Q: What does hybrid DFT (HSE06) give for cubic GaAs(100)/tetragonal ZnSiAs$_2$(100), coincidence cell 3 (remark: not checked against measurements)?
A: The VBO (GaAs relative to ZnSiAs$_2$) is 0.11 eV and the CBO (GaAs relative to ZnSiAs$_2$) is -0.25 eV.

Task: estimate the r2SCAN+rVV10 with HSE06 band edges result for 4H-CdBr$_2$(0001) [4H polytype]/trigonal HfS$_2$(0001).
Answer: VBO (CdBr$_2$ relative to HfS$_2$) -1.08 eV and CBO (CdBr$_2$ relative to HfS$_2$) 0.96 eV

Q: What does r2SCAN+rVV10 with HSE06 band edges give for cubic ScPtSb(110)/hexagonal BN(0001)?
A: The VBO (ScPtSb relative to BN) is 3.18 eV and the CBO (ScPtSb relative to BN) is -1.56 eV.

Task: estimate the r2SCAN+rVV10 with HSE06 band edges result for trigonal Ge$_2$Sb$_2$Te$_5$(0001)/hexagonal BeO(11$\bar{2}$0).
Answer: VBO (Ge$_2$Sb$_2$Te$_5$ relative to BeO) 3.86 eV and CBO (Ge$_2$Sb$_2$Te$_5$ relative to BeO) -5.40 eV

Task: estimate the r2SCAN+rVV10 with HSE06 band edges result for SiC(110) [F$\bar{4}$3m]/cubic Y$_2$O$_3$(110).
Answer: VBO (SiC relative to Y$_2$O$_3$) 2.31 eV and CBO (SiC relative to Y$_2$O$_3$) -1.15 eV

Q: What does r2SCAN+rVV10 with HSE06 band edges give for antifluorite Mg$_2$Si(110)/monoclinic ZrS$_3$(001)?
A: The VBO (Mg$_2$Si relative to ZrS$_3$) is 1.07 eV and the CBO (Mg$_2$Si relative to ZrS$_3$) is -0.36 eV.

Task: estimate the r2SCAN+rVV10 with HSE06 band edges result for cubic SrO(100)/cubic ZnSe(100).
Answer: VBO (SrO relative to ZnSe) -1.42 eV and CBO (SrO relative to ZnSe) 1.01 eV

Q: What does r2SCAN+rVV10 with HSE06 band edges give for trigonal MgCl$_2$(0001)/tetragonal Cu$_2$ZnSiTe$_4$(001)?
A: The VBO (MgCl$_2$ relative to Cu$_2$ZnSiTe$_4$) is -4.42 eV and the CBO (MgCl$_2$ relative to Cu$_2$ZnSiTe$_4$) is 1.70 eV.

Q: What does r2SCAN+rVV10 with HSE06 band edges give for tetragonal ZrO$_2$(100)/brownmillerite-type Ca$_2$Al$_2$O$_5$(010)?
A: The VBO (ZrO$_2$ relative to Ca$_2$Al$_2$O$_5$) is -0.49 eV and the CBO (ZrO$_2$ relative to Ca$_2$Al$_2$O$_5$) is -0.09 eV.

Q: What does r2SCAN+rVV10 give for cubic ZnSe(110)/tetragonal CuAlSe$_2$(110)?
A: The VBO (ZnSe relative to CuAlSe$_2$) is -0.83 eV.

Q: What does hybrid DFT (HSE06) give for F-43m GaSb(110) on I-42d AgGaTe2(110) (remark: not checked against measurements)?
A: The VBO (GaSb relative to AgGaTe$_2$) is 0.52 eV and the CBO (GaSb relative to AgGaTe$_2$) is 0.10 eV.

Task: estimate the r2SCAN+rVV10 result for tetragonal CdSnP$_2$(100)/tetragonal AlGaAs$_2$(001) [zincblende (100)], coincidence cell 4 (remark: not checked against measurements).
Answer: VBO (CdSnP$_2$ relative to AlGaAs$_2$) -0.11 eV and CBO (CdSnP$_2$ relative to AlGaAs$_2$) -0.65 eV

Q: What does r2SCAN+rVV10 with HSE06 band edges give for rhombohedral SrNiF$_6$(10$\bar{1}$0)/tetragonal SnO$_2$(110)?
A: The VBO (SrNiF$_6$ relative to SnO$_2$) is -2.36 eV and the CBO (SrNiF$_6$ relative to SnO$_2$) is -1.38 eV.

Task: estimate the r2SCAN+rVV10 with HSE06 band edges result for cubic ZnSe(110)/cubic Si(110).
Answer: VBO (ZnSe relative to Si) -0.97 eV and CBO (ZnSe relative to Si) 0.26 eV
When the interface of Si with ZnSe is measured, the valence band offset is 1.25 eV (Si's edge is the higher, photoemission) and the conduction band offset is 0.22 eV (ZnSe's edge is the higher, amorphous Si on cleaved ZnSe, photoemission).

Q: What does r2SCAN+rVV10 with HSE06 band edges give for tetragonal GeO$_2$(100)/trigonal Te(10$\bar{1}$0)?
A: The VBO (GeO$_2$ relative to Te) is -3.75 eV and the CBO (GeO$_2$ relative to Te) is -0.41 eV.

Q: What does r2SCAN+rVV10 with HSE06 band edges give for cubic PbSe(110)/cubic InAs(110)?
A: The VBO (PbSe relative to InAs) is 0.10 eV.